Computed values

r²SCAN on HSE06 geometries run on beta-Si3N4 in P63/m, C on Si's site next to interstitial H, charge 0, spin 1/2, about Cs symmetry, nucleus: N with 1 C at 1.47 Å and 2 Si at 1.77 to 1.80 Å, 1.47 Å from the atom with the most spin, mean of 2 alike (remark: this charge is never the stable one) finished: net spin on the atom (in its Voronoi cell) = 0.058 electrons
DD-PBE0 on HSE06 geometries run on 4H-SiC in P6_3mc, No. 186, pair made of a vacant Si site and a N atom occupying a C lattice site, 4H polytype, charge -1, spin 1, on the hexagonal site of C and the quasi-cubic site of Si, about Cs symmetry, nucleus: Si with 4 C at 1.82 to 1.90 Å, 1.82 Å from the atom with the most spin, mean of 2 alike, the lower in isotropic coupling's size of 2 such finished: net spin on the atom (in its Voronoi cell) = 0.003 electrons
DD-PBE0 on HSE06 geometries run on diamond cubic Si in Fd-3m, No. 227, Fe at an interstitial site, charge +1, spin 3/2, about C3v symmetry, nucleus: Si with 4 Si at 2.35 to 2.36 Å, 4.56 Å from the atom with the most spin, mean of 3 alike finished: net spin on the atom (in its Voronoi cell) = 0.007 electrons
PBEsol on HSE06 geometries run on low quartz (SiO2), pair made of H at an interstitial site and a Zr atom occupying a Si lattice site, charge 0, spin 1/2, about C1 symmetry, nucleus: Si with 4 O at 1.61 to 1.67 Å, 3.14 Å from the atom with the most spin (remark: this charge is never the stable one) finished: net spin on the atom (in its Voronoi cell) = 0.083 electrons
r²SCAN on HSE06 geometries run on monoclinic HfO2, Ta atom occupying a Hf lattice site, charge 0, spin 1/2, about C1 symmetry, nucleus: Hf with 7 O at 2.04 to 2.26 Å, 3.29 Å from the atom with the most spin finished: net spin on the atom (in its Voronoi cell) = 0.001 electrons
HSE06 run on Si2N2O in Cmc21, vacancy of Si next to interstitial H, charge -2, spin 1/2, about C1 symmetry, nucleus: Si with 3 N at 1.63 to 1.77 Å and 1 O at 1.67 Å, 4.58 Å from the atom with the most spin finished: net spin on the atom (in its Voronoi cell) = 0.004 electrons, net s spin on the atom (in its PAW sphere) = 0.001 electrons, net p spin on the atom (in its PAW sphere) = 0.001 electrons, net d spin on the atom (in its PAW sphere) = 0.001 electrons
PBEsol on HSE06 geometries run on zinc blende SiGe, vacant Si site, an ordered alloy, charge +1, spin 1/2, about C3v symmetry, nucleus: Ge with 3 Si at 2.41 Å, with the most spin (remark: sensitive to the k-mesh) finished: net spin on the atom (in its Voronoi cell) = 0.299 electrons